Calculated properties

1. β-Si3N4, silicon-site hafnium paired with a nitrogen vacancy defect, N site in a shell of 3 Si, mean radius 1.73 Å, charge states +1 and 0 with net moments of 0 μB and 1 μB respectively: HSE06 hybrid DFT (remark: such values missed their lab check) emission linewidth at 0 K for electron capture by the +1 charge state 0.52 eV, luminescence band width at 0 K for capture of a hole by the defect with charge 0 0.51 eV
2. amorphous InGaZnO_x (In/Ga/Zn molar ratio 3/1/1), O atom (of a hydroxyl; neighbours Zn at 2.05 Å (which has 5 O), In at 2.21 Å (5 O), In at 2.50 Å (7 O); H at 0.979 Å; 0.98 Å from the defect) at interstitial H (charge -1; as a hydroxyl; nearest metals Zn at 2.6 Å, In at 2.9 Å, In at 2.9 Å, Ga at 3.0 Å and In at 3.1 Å): LAK on r²SCAN geometries (remark: such values missed their lab check; a learned potential made the glass; it may ionize in a larger cell; metals trap two of the electrons, and in HSE06 such forms are almost never as stable as charge +1) ¹⁷O quadrupole coupling constant (C_Q) -5.69 MHz, EFG asymmetry parameter η 0.35
3. reaction HI* → H* + I* on Si-terminated NbSi2(10-12) precovered with 7.8 F per nm², slab area 1.53 × 10⁻¹⁴ cm² per cell: optB88-vdW//rev-vdW-DF2 (remark: the same calculation in rev-vdW-DF2 missed its lab check on clean surfaces' barriers; the surface itself rearranges; the layer rearranges into a lower form than its reference; the layer has a lower arrangement that the search missed; the barrier may be too high, as the path starts above the reactants' lowest state; counts from the reactant's rearranged layer; the top may be too high, as its layer is in a higher form than the reactant's) intrinsic activation energy of the surface step, from the adsorbed reactant 0.84 eV
4. amorphous In-Ga-Zn oxide (In:Ga:Zn = 1:1:4), O atom (bonded to 1 In, 1 Ga and 2 Zn; to 1 In, 1 Ga and 1 Zn without the defect; 2.76 Å from the defect) at an O vacancy holding two H (charge 0; as two H on metals; the missing O was bonded to 1 In, 1 Ga and 2 Zn; nearest metals Ga at 1.8 Å, Zn at 2.1 Å, In at 2.4 Å, Zn at 2.6 Å and Ga at 3.3 Å): r2SCAN meta-GGA (remark: such values missed their lab check; a learned potential made the glass; the sign means little, as η is near 1) ¹⁷O quadrupole coupling constant (C_Q) -3.59 MHz, EFG asymmetry parameter η 0.93
5. amorphous InGaZnO_x (In/Ga/Zn molar ratio 2/1/2), O atom (bonded to 1 In, 1 Ga and 1 Zn; 2.80 Å from the defect) at an O vacancy (charge +2; the missing O was bonded to 1 In, 1 Ga and 1 Zn; nearest metals Zn at 2.7 Å, Zn at 2.7 Å, Ga at 2.8 Å, In at 3.1 Å and Ga at 3.6 Å): r2SCAN meta-GGA (remark: such values missed their lab check; a learned potential made the glass; includes a lasting rearrangement of the glass) ¹⁷O quadrupole coupling constant (C_Q) 5.34 MHz, EFG asymmetry parameter η 0.56
6. cubic AlRh (Pm-3m), Ir in solid solution, Δμi ≤ 0 and vacancy E_f ≥ 0 as the only bounds on the rich limits, no limits from other compounds: RPBE on r²SCAN geometries (remark: the same calculation in r2SCAN missed its lab check; this route is in doubt) Rh-rich equilibrium activation enthalpy of diffusion via V_Al, with its most stable site as the zero of energy 2.96 eV, equilibrium activation energy Q for diffusion via Al vacancies in the Al-rich limit, measured from its lowest-energy site 7.72 eV
7. CH3NC(CH2)N adsorbed on Al/Cu-terminated η2-CuAl(001) (axes b < c < a): r²SCAN+rVV10//rev-vdW-DF2 (remark: the same calculation in rev-vdW-DF2 missed its lab check) formation energy E_f with respect to gaseous CH4, NH3 and H2 2.52 eV
8. a Si dangling bond (backed by three C) near the interface of nitrided SiO2 on the polar faces of 4H-SiC, 0.7 Å into the 4H-SiC from interface 1, the Si face, (0001), of 4H-SiC against nitrided SiO2, total charge 0, reaction: Si-F + H2O → Si-OH + HF: r2SCAN meta-GGA (remark: one path at one site in one model; an end point may not be fully relaxed; the path dips below its start; not checked against measurements) relative energy of the initial configuration (zero: neutral passivated defect alone + gaseous H2O) 0.29 eV
9. Si2Cl6 adsorbed on Si-terminated CoSi2(111) precovered with 0.7 iPr-dad per nm², 1.49 nm² cell, iPr-dad: 1,4-diisopropyl-1,4-diazabutadiene: RPBE//rev-vdW-DF2 (remark: the same calculation in rev-vdW-DF2 missed its lab check on clean surfaces) adsorption energy E_ads (negative = bound) 0.30 eV
10. interstitial H near the interface of SiO2 on relaxed Si0.75Ge0.25(001), 0.2 Å into the Si0.75Ge0.25 from interface 1, bonded to 2 Si at charge +1, bonded to 1 Si at charge -1: HSE06 hybrid DFT (remark: one site in one model; its depth differs with its charge; this method missed its lab check) (+1/-1) charge transition level above the VBM of Si0.75Ge0.25 0.68 eV, trap level (+1/-1) below EC of Si0.75Ge0.25 0.33 eV, (+1/-1) charge transition level above the a-SiO2 VBM 4.83 eV, trap level (+1/-1) below EC of a-SiO2 2.64 eV
11. single Sb adatom at a close-packed step on vicinal V(110): r²SCAN+rVV10 (remark: not checked against measurements) adsorption energy at the base of the step, with respect to an isolated atom (negative means binding) -5.174 eV
12. Rh grown on Rh(111) by thermal MeCpRh(CHD)/H2O2 ALD, doses: 10 Pa for 2 s then 100 Pa for 10 s, with 5 s purges, chd: 1,3-cyclohexadiene: a mean-field microkinetic model on optB88-vdW//rev-vdW-DF2 (worse than guessing on published processes) (remark: this model missed its lab check; the model has no sink for the precursor's carbon, so any that stays limits growth) low-temperature edge of the ALD window for temperatures scanned from 50 to 400 °C 225 °C
13. hexagonal GaN, gallium-site aluminum paired with a fluorine interstitial, charge 0, spin 1/2, about Cs symmetry, nucleus: N with 4 Ga at 1.92 to 1.96 Å, 2.79 Å from the atom with the most spin, mean of 2 alike: HSE06 hybrid DFT (remark: this charge is never the stable one) ¹⁴N isotropic hyperfine coupling constant 2.23 MHz, ¹⁴N anisotropic hyperfine constant b (A∥ = a + 2b) 1.18 MHz, e²Qq/h (¹⁴N) -0.53 MHz, EFG asymmetry parameter η 0.28, net spin within the atom's Voronoi cell 0.017 electrons, PAW-sphere s spin population of the atom 0.001 electrons
14. amorphous Al2O3/amorphous InGa3Zn2O8 heterostructure, O atom (bonded to 3 Al at 1.80 to 2.06 Å; 5.1 Å from the defect's centre; 3.2 Å into the amorphous Al2O3 from the interface) at an O vacancy (charge 0; 1.2 Å into the amorphous Al2O3 from the interface) in a stack: r²SCAN ΔSCF on HSE06 geometries (remark: atoms' shifts narrowly missed their lab check; one small model of the interface; includes a wider rearrangement of the stack; atoms move off their sites) O 1s chemical shift relative to the same atom in the absence of the defect 0.51 eV
15. the gas-phase ion-pair formation e⁻ + MnCp(CO)2(PH3) → MnCp(CO)2⁻ + PH3⁺ + e⁻: r²SCAN-D4//ωB97X-D3(BJ) (remark: not checked against measurements; the double hybrid and the other functionals disagree) thermodynamic energy threshold E_thr at 0 K 9.80 eV
16. Ta atom dissolved interstitially in amorphous Ni50Zr50, relaxation started from the biggest holes in the network, averaged over sites: r2SCAN meta-GGA (remark: this method missed its lab check; a learned potential made the glass; single hops understate the barrier to diffusion) lowest hopping barrier (single jump) 1.35 eV
17. amorphous InGaZnO_x (In/Ga/Zn molar ratio 3/2/1), O atom (bonded to 2 In and 1 Zn; to 2 In and 2 Zn without the defect; 2.52 Å from the defect) at interstitial H (charge -1; as H on metal; nearest metals Zn at 1.8 Å, In at 1.8 Å, In at 2.7 Å, Zn at 3.3 Å and Zn at 3.3 Å): LAK on r²SCAN geometries (remark: such values missed their lab check; a learned potential made the glass; usually not the lowest form at this charge; the sign means little, as η is near 1) ¹⁷O quadrupole coupling constant (C_Q) 4.32 MHz
18. amorphous indium zinc oxide (1:2 In:Zn) with one O replaced by F, at an O site originally bonded to Zn at 1.95 Å, In at 2.15 Å, In at 2.23 Å, Zn at 2.46 Å, In at 2.48 Å: HSE06 (relaxed in HSE06) (remark: a learned potential made the glass; not checked against measurements; one site in one model) reaction energy for filling the oxygen vacancy with ½F2 (charge state 0 → +1, Fermi level at the CBM, negative if favorable) -5.37 eV, reaction energy for filling the oxygen vacancy with ½F2 (charge state +2 → +1, Fermi level at the CBM, negative if favorable) -3.73 eV
19. non-crystalline Ga-Zn oxide of metal composition Ga:Zn = 1:1, Zn atom (bonded to 4 O; 3.76 Å from the defect) at interstitial H (charge +1; as a hydroxyl; nearest metals Zn at 2.5 Å, Ga at 2.5 Å, Zn at 2.5 Å, Zn at 2.6 Å and Ga at 2.8 Å): r2SCAN meta-GGA (remark: such values missed their lab check; a learned potential made the glass; includes a lasting rearrangement of the glass) electric quadrupole interaction constant C_Q(⁶⁷Zn) -17.8 MHz, EFG asymmetry parameter η 0.38
20. one Nb atom on free-standing graphene with a divacancy whose 4 rim atoms are replaced by N and O in turn: rev-vdW-DF2 on r²SCAN+rVV10 geometries (remark: not checked against measurements; a trap on the path costs more to leave; leaving the opening costs more) cross-layer diffusion barrier starting at the landing site 0.53 eV
21. Mg3CdTe4 (P-43m), interstitial Cl, an ordered alloy, with the pure elements as reservoirs: HSE06 hybrid DFT (remark: a lower state may be missing; not checked against measurements) defect formation enthalpy with the Fermi energy at midgap -0.50 eV, ground-state defect charge for EF − EV = Eg/2 -1 e, defect formation energy ΔHD,q (q = -1, EF = EV) 0.88 eV
22. p(2×1)-O/Mo(110) (0.5 ML, threefold hollow), C atom (bonded to 2 H and 2 C; one of 2 alike) of intact adsorbed tricarbonyl(1,3-cyclohexadiene)ruthenium, adsorption density 0.89 nm⁻²: r²SCAN+rVV10 (remark: a bond of the surface opens) minimum bond distance r_min(C–H) 1.09 Å, longest C-H bond distance 1.10 Å, d_min(C–C) 1.50 Å, longest C–C bond length 1.54 Å, height h above the top non-H atom of the adsorbate-free slab 4.7 Å
23. non-crystalline In-Ga oxide of metal composition In:Ga = 2:1, O atom (bonded to 1 In and 2 Ga; 3.65 Å from the defect) at an O vacancy holding one H (charge -1; as H on metal; the missing O was bonded to 1 In and 2 Ga; nearest metals Ga at 1.8 Å, Ga at 2.0 Å, In at 2.4 Å, Ga at 2.8 Å and In at 3.1 Å): r2SCAN meta-GGA (remark: not checked against measurements; a learned potential made the glass; it may ionize in a larger cell; metals trap two of the electrons, and in HSE06 such forms are almost never as stable as charge +1; without the cell's charged background, about 0.2 eV higher per unit of positive charge; with the core hole its sign may differ) initial-state O 1s core-level shift (CLS) from the mean O binding energy in the defect-free film 0.04 eV, initial-state O 1s core-level shift (CLS) from the same atom's binding energy in the pristine structure 0.04 eV
24. non-crystalline Ga-Zn oxide of metal composition Ga:Zn = 2:1, Zn atom (bonded to 4 O; 3.35 Å from the defect) at an O vacancy (charge +2; the missing O was bonded to 2 Ga and 1 Zn; nearest metals Ga at 2.1 Å, Zn at 2.1 Å, Ga at 2.5 Å, Zn at 2.8 Å and Ga at 3.1 Å): LAK on r²SCAN geometries (remark: such values missed their lab check; a learned potential made the glass; includes a lasting rearrangement of the glass) electric quadrupole interaction constant C_Q(⁶⁷Zn) -21.1 MHz